DFT results

At the HSE06 hybrid DFT level, Pd5Ag4 [I4/mmm] shows a DOS within ~0.2 eV of E_F of 0.365 states/eV per atom.

According to r2SCAN meta-GGA, the (10-10) surface of Mn5Ni [P-62m] (3.7 Å film) has a DOS within ~0.2 eV of E_F of 1.502 states/eV per atom.

According to HSE06 hybrid DFT, a (100) slab of orthorhombic Co3Ga2Ge2 (cobalt gallium germanide) [Immm] (5.8 Å thick) has a DOS within ~0.2 eV of E_F of 0.442 states/eV per atom.

According to r2SCAN meta-GGA, a (110) film of TaAu2Cu (about 8 Å thick, with Li for the outermost Au) has a DOS within ~0.2 eV of E_F of 0.664 states/eV per atom.

According to r2SCAN meta-GGA, tetragonal intermetallic Hf5TiRh4(110) [P4/mmm] (9.2 Å thick) has a DOS within ~0.2 eV of E_F of 0.659 states/eV per atom.

According to DFT-LDA, the (110) surface of BaSrPdAg [F-43m] (13.5 Å film) has a DOS within ~0.2 eV of E_F of 0.611 states/eV per atom.

At the HISS+SOC level, a (110) film of Hf2ZnIn (about 8 Å thick) shows a DOS within ~0.2 eV of E_F of 0.765 states/eV per atom.

According to r2SCAN meta-GGA, the (110) surface of LaYRuPd [F-43m] (9.9 Å film) has a DOS within ~0.2 eV of E_F of 0.575 states/eV per atom.